Computed values

formula; case; theory; remark; result
a free-standing (011) film of 8 cation layers cut from polar orthorhombic (Pca21) ZrO2; polar axis c, at -3% biaxial strain, with 1 × (OH⁻ added on the positive face and H⁺ added on the negative face) per 36 Å² cell; one-shot HSE06 on r²SCAN+rVV10 orbitals and geometries; "not checked against measurements; it may have no barrier to the lower form; sensitive to the arrangement of H; only metastable; the k-mesh can miss a band edge"; "bulk-based EA of the positively polarized surface 2.34 eV; electron affinity E_vac − EC (bulk EC, surface with negative bound polarization charge) 1.31 eV"
free-standing (101) slab of tetragonal (P42/nmc) HfO2 with 5 cation layers; 1 oxygen per 45 Å² of each face exchanged for 2 chlorine apiece, indices for lattice parameters 3.6, 3.6 and 5.2 Å; r²SCAN+rVV10; "not checked against measurements; the k-mesh can miss a band edge"; χ (bulk CBM, two-surface average) 3.51 eV
free-standing Hf0.5Zr0.5O2 slab (parent phase: non-polar orthorhombic Pbcn, orientation: (010), cation layers: 2); 4.9 x 5.7 x 5.2 Å reference cell for hkl, interleaved Hf and Zr planes, uncovered surfaces; HSE06 on r²SCAN+rVV10 geometries; "not checked against measurements; it may have no barrier to the lower form; only metastable; the k-mesh can miss a band edge"; "electron affinity (EA) from the bulk conduction band minimum, higher-vacuum-level face 0.13 eV; Eea relative to the bulk conduction-band edge (face with the lower vacuum energy) -0.19 eV"